Computed values

karrooite (MgTi₂O₅) [Cmcm, No. 63], (001) slab, slab thickness = 15.0 Å by WC => calculated smallest direct gap 2.605 eV; vs measured: bulk MgTi2O5 (pseudobrookite, Cmcm): band gap = 3.4 eV
cubic perovskite CsCaCl₃ [Pm3̄m, No. 221], Na_{Ca} center, 1-in-7 replacement by PBE+D3(BJ) => energy of substitution 4.65 eV
HfZr₂TiO₈ [Pm, No. 6], Hᵢ× center, 24-atom supercell, referenced to the pure elements by DFT (LDA) (remark: doubtful: it includes the strain energy of another functional's geometry) => defect formation enthalpy ΔHf 0.78 eV
SnGe₃ [P3m1, No. 156], Ge_{Sn}× center (site 1 of 2), Sn-rich case, periodic cell with 32 atoms by PET-MAD-S 1.6 (machine-learned potential) => defect formation enthalpy ΔHf -0.41 eV